Simulation summary

Compound & Symmetry & System & Method & Result \\
\hline
Al7CoTa2Ti2 & Imm2, #44 & - & GGA-PBEsol & a-axis lattice constant 3.906 Å; b-axis length 3.913 Å; c 23.73 Å; density ρ 6.460 g/cm³; mean NN distance 2.689 Å; smallest first-neighbour distance of cobalt 2.582 Å \\
ordered Cd0.5Hg0.5Te & P4/mmm, #123 & - & HSE & calculated electronic band gap 0.0 eV \\
Sc3CoPb3Ge2 & P-62m & - & DFT-LDA & total magnetic moment per atom 0.0 μB/atom \\
NbS2Se2Sn & C2/m, #12 & +4.5% shear strain between [010] and [001] & DFT-LDA & DOS within ~0.2 eV of EF 0.422 states/eV per atom \\